{"formula": "rock-salt ScN", "sg": "Fm-3m", "xc": "HSEsol", "computed largest energy gap near the Fermi level [eV]": 0.840, "computed energy of the lowest unoccupied state relative to the highest occupied state [eV]": 0.840, "expt.": "band gap = 0.9 eV"}
{"formula": "ZrVC2(11-20) slab", "sg": "R-3m", "case": "film 4.7 angstroms in thickness", "xc": "r²SCAN", "DOS near EF (about ±0.2 eV) [states/eV per atom]": 0.470}
{"formula": "Ge5Sn(11-20) slab", "sg": "P3m1", "case": "hydrogen-terminated film, 8.2 Å thick", "xc": "PBEsol", "γ (relative to bulk and molecular H2) [J m-2]": 0.347}
{"formula": "Al4P3As", "sg": "R3m", "xc": "PBE", "lattice parameter a [Å]": 3.932, "c-axis lattice parameter [Å]": 38.54, "ρ [g/cm^3]": 2.662, "average nearest-neighbor distance ⟨dNN⟩ [Å]": 2.393, "shortest interatomic distance d_min [Å]": 2.383}
{"formula": "nickel(II) bromide (NiBr2)", "sg": "R-3m", "case": "2D sheet, 2 monolayers", "xc": "LDA (VWN)", "net magnetic moment μ [μB per atom]": 0.67}
{"formula": "ordered W0.5Mo0.5SSe", "sg": "Pm", "case": "2D sheet, layer number N = 1", "xc": "r2SCAN+rVV10", "formation energy from the elements [eV/atom]": -0.77}
{"formula": "1T-hafnium disulfide", "case": "2D sheet, layer number N = 1", "xc": "r2SCAN+rVV10", "IP [eV]": 6.68}
{"formula": "TiMoAl10", "sg": "P312", "case": "neutral Al vacancy (site 3 of 5), 36-atom cell, from the pure elements", "xc": "LDA", "remark": "doubtful: it includes the strain energy of another functional's geometry", "defect formation enthalpy ΔHf [eV]": 2.30}
{"formula": "WMoSe4", "sg": "Pmma", "case": "sheet, 2 layers", "xc": "revTPSS", "IP [eV]": 5.08}
{"formula": "ordered GaP0.5Sb0.5", "sg": "P3m1", "xc": "r²SCAN", "lattice parameter a [Å]": 4.082, "c-axis lattice parameter [Å]": 6.762, "ρ [g/cm^3]": 4.972, "average nearest-neighbor distance ⟨dNN⟩ [Å]": 2.443, "mean separation ⟨d⟩ between phosphorus and its 4 closest neighbors [Å]": 2.440}
{"formula": "TiSi", "sg": "Cmmm", "case": "neutral Ti vacancy, 32-atom cell", "xc": "PBE", "mean radial displacement of the defect's first coordination shell (positive outward) [Å]": -0.062, "maximum displacement of a host atom from its unrelaxed position [Å]": 0.149}
{"formula": "wolframite-type magnesium tungstate(001) slab", "case": "film 10.0 angstroms in thickness", "xc": "HSE06@PBE", "IP [eV]": 8.93}
{"formula": "CdPSe3", "sg": "R-3", "case": "sulfur atom occupying a phosphorus lattice site, with 12.5% sulfur", "xc": "TPSS", "computed largest energy gap near the Fermi level [eV]": 0.500, "computed energy of the lowest unoccupied state relative to the highest occupied state [eV]": 0.230, "expt.": "undoped CdPSe3 (rhombohedral, R-3): band gap = 2.28 eV"}
{"formula": "ScAuGe", "sg": "P63mc", "xc": "PBEsol", "remark": "doubtful", "DOS near EF (about ±0.2 eV) [states/eV per atom]": 0.182}
{"formula": "Cd3Hg3Se2Te4", "sg": "P1", "case": "silver atom occupying a mercury lattice site (site 1 of 3), on 1 of 6 sublattice sites", "xc": "r²SCAN", "lattice parameter a [Å]": 4.511, "cell length b [Å]": 7.830, "c-axis lattice parameter [Å]": 12.02, "mean distance between the dopant and its 4 nearest neighbours [Å]": 2.741, "volumetric strain based on volume per atom [%]": -1.236}
{"formula": "CoAuIn4", "sg": "R-3m", "case": "(11-20) surface, 6.8 Å film", "xc": "r²SCAN", "DOS near EF (about ±0.2 eV) [states/eV per atom]": 0.650}
{"formula": "HfTiO4", "sg": "Pmn21", "case": "(100) surface, 3.9 Å film", "xc": "PBEsol", "IP [eV]": 7.62}
{"formula": "BaAgO2", "case": "(001)-oriented film, ≈9-Å-thick layer with the outermost Ba substituted by Rb, indices in the ordered crystal's lattice basis", "xc": "PBE+D3(BJ)", "workfunction [eV]": 4.58}
{"formula": "Zn3SeTe2(11-20) slab", "sg": "P3m1", "case": "film 4.2 angstroms in thickness", "xc": "HSE06@PBE", "computed minimum direct band gap [eV]": 3.265}
{"formula": "CsRbTl2Bi4O8", "sg": "C2", "xc": "PBE", "ρ [g/cm^3]": 6.681, "average nearest-neighbor distance ⟨dNN⟩ [Å]": 2.293, "lattice parameter a [Å]": 9.637, "c-axis lattice parameter [Å]": 7.899, "conventional unit cell angle β [°]": 95.15, "mean separation ⟨d⟩ between rubidium and its 4 closest neighbors [Å]": 2.876}
{"formula": "ordered In0.25Ga0.25Al0.5Sb(010) slab", "sg": "Cm", "case": "film 11.0 angstroms in thickness", "xc": "PBE+D3", "remark": "doubtful: it includes the strain energy of another functional's geometry", "surface energy γ [J m-2]": 0.65}
{"formula": "NaCl-type strontium telluride", "case": "arsenic atom occupying a tellurium lattice site, on 1 of 16 sublattice sites", "xc": "PBE", "remark": "doubtful", "energy of substitution [eV]": 2.27}
{"formula": "Na2LiCu3Cl6", "sg": "P31m", "xc": "PBE+U", "ΔH_mix relative to LiCuCl2 (P3m1) and NaCuCl2 (P3m1) [meV/atom]": -4.217}
{"formula": "Zr3Ag4Ge2", "sg": "P31m", "xc": "WC", "DOS near EF (about ±0.4 eV) [states/eV per atom]": 0.483}
{"formula": "ordered Al0.5InGa0.5NAs", "sg": "P2", "xc": "PBE", "formation energy from the elements [eV/atom]": -0.09}
{"formula": "2H-aluminum phosphide(11-20) slab", "case": "film 3.9 angstroms in thickness", "xc": "PBE0@PBE", "computed minimum direct band gap [eV]": 3.911, "expt.": "bulk AlP (F-43m): smallest direct gap = 3.56 eV (300 K)"}
{"formula": "ordered Hf0.25Ti0.25Zr0.5O2", "sg": "I-42m", "case": "neutral vacancy on the zirconium sublattice, 24-atom cell, chemical potentials of the pure elements", "xc": "r²SCAN", "defect formation enthalpy ΔHf [eV]": 17.58}
{"formula": "ordered Mg0.25Cd0.5Zn0.25S(11-20) slab", "sg": "P3m1", "case": "film 10.0 angstroms in thickness", "xc": "HSE06@PBE", "IP [eV]": 6.72}
{"formula": "germanium (Ge)", "case": "(111) surface plane, hydrogen-terminated film, 19.7 Å thick", "xc": "r²SCAN", "IP [eV]": 4.47}
{"formula": "Nb2CN", "sg": "Imm2", "case": "neutral carbon self-interstitial, 32-atom cell, chemical potentials of the pure elements", "xc": "PBE", "defect formation enthalpy ΔHf [eV]": 1.55}
{"formula": "ordered Ta0.75Nb0.25As0.25P0.75", "sg": "Cm", "xc": "PET-OMat-S (machine-learned potential)", "Hill shear modulus [GPa]": 107.0, "Young's modulus E in the Hill approximation [GPa]": 271.4, "highest zone-center phonon frequency of the computed cell [cm⁻¹]": 395.0, "ΔH_mix relative to Nb4AsP3 (Cm) and Ta4AsP3 (Cm) [meV/atom]": 1.425, "Hill-averaged Poisson ratio": 0.269, "longitudinal sound speed in the polycrystalline material [km/s]": 5.762}
{"formula": "Ta2NbC3(10-11) slab", "sg": "P-62m", "case": "film 10.0 angstroms in thickness", "xc": "PET-OMat-S (machine-learned potential)", "surface energy γ [J m-2]": 2.20}